DFT results

Calculations on gaseous CoO (name: cobalt monoxide) with PBE0-D3(BJ)//ωB97X-D3(BJ) (remark: not checked against measurements) yield a first vertical ionization energy of 8.59 eV, an adiabatic ionization potential of 8.59 eV and an electron affinity (vertical) of 1.53 eV.
With PBE0-D3(BJ)//ωB97X-D3(BJ), we obtain for gaseous AlH2(OSiH3) (name: dihydrido(siloxo)aluminium) (remark: not checked against measurements) a first vertical ionization energy of 10.22 eV, an adiabatic ionization potential of 10.11 eV, an electron affinity (adiabatic) of 0.47 eV and an anion VDE of 1.31 eV.
Calculations on gaseous BH(OH)2 (name: dihydroxyborane) with CCSD(T)//ωB97X-D3(BJ) (remark: not checked against measurements) yield a first vertical ionization energy of 12.46 eV and an adiabatic ionization potential of 11.34 eV.
With B2GP-PLYP-D3(BJ)//ωB97X-D3(BJ), we obtain for gaseous FeF3 (name: iron trifluoride) (remark: not checked against measurements; spin-contaminated) a first vertical ionization energy of 14.06 eV.